DFT results

Q: What does HSE06 give for Hf-site Nb paired with Hf-site Al in baddeleyite-type HfO2 (charge -1, spin 1/2, about C1 symmetry, nucleus: O with 2 Hf at 2.04 to 2.11 Å and 1 Nb at 2.06 Å, 2.06 Å from the atom with the most spin)?
A: The isotropic ¹⁷O hyperfine coupling a is 0.91 MHz, the axial ¹⁷O hyperfine coupling b (A∥ = a + 2b) is -3.05 MHz, the quadrupole coupling eQVzz/h of ¹⁷O is -1.47 MHz, the field-gradient asymmetry η is 0.76, the net spin on the atom (in its Voronoi cell) is 0.027 electrons and the net p spin on the atom (in its PAW sphere) is 0.003 electrons.

Task: estimate the DD-PBE0 on HSE06 geometries result for Ti on Zr's site next to interstitial O in monoclinic ZrO2 [P21/c] (charge -1, spin 1/2, about C1 symmetry, nucleus: O with 1 O at 2.04 Å and 3 Zr at 2.09 to 2.22 Å, 2.04 Å from the atom with the most spin) (remark: this charge is never the stable one).
Answer: isotropic ¹⁷O hyperfine coupling a -49.0 MHz, axial ¹⁷O hyperfine coupling b (A∥ = a + 2b) -65.7 MHz, quadrupole coupling eQVzz/h of ¹⁷O -4.38 MHz and net spin on the atom (in its Voronoi cell) 0.393 electrons

Q: What does r2SCAN on HSE06 geometries give for Al-site Zn paired with Al-site Hf in sapphire (Al2O3) (charge -1, spin 1/2, about C1 symmetry, nucleus: O with 3 Al at 1.82 to 1.94 Å and 1 Hf at 2.08 Å, 2.08 Å from the atom with the most spin) (remark: in a test radical the isotropic part was over 25% off the all-electron value)?
A: The isotropic ¹⁷O hyperfine coupling a is -3.09 MHz and the axial ¹⁷O hyperfine coupling b (A∥ = a + 2b) is -5.45 MHz.